Task: estimate the rev-vdW-DF2 with spin-orbit coupling result for 6-layer WSe2 in AbA BcB CaC BcB AbA BcB stacking (sites lettered from the bottom, anions in capitals) (remark: not checked against measurements).
Answer: proportion of the valence-band-edge state localised in layer 6 from the bottom 1 %, conduction band minimum at 0.56 of the way along Γ–K relative to the top vacuum level -4.137 eV, proportion of the conduction-band-edge state localised in layer 1 from the bottom 5 %, proportion of the conduction-band-edge state localised in layer 2 from the bottom 10 %, proportion of the conduction-band-edge state localised in layer 3 from the bottom 14 % and proportion of the conduction-band-edge state localised in layer 4 from the bottom 26 %

Task: estimate the r2SCAN+rVV10 result for an F atom (in F6Mo; bonded to Mo, and to Si of the surface) of reacted MoF6 (split into F5Mo (on Ge) and F (on Si)) on dimerized (100) face of Si0.5Ge0.5, each dimer carrying OH on its silicon atom and H on its germanium atom, with the OH groups zigzagging from side to side along the row (coverage 0.82 per nm²) (remark: one random arrangement of the alloy; other products may be lower).
Answer: d(F–Mo) 2.39 Å, distance from adsorbate F to the bonded surface Si atom 1.66 Å and height h above the top non-H atom of the adsorbate-free slab -0.8 Å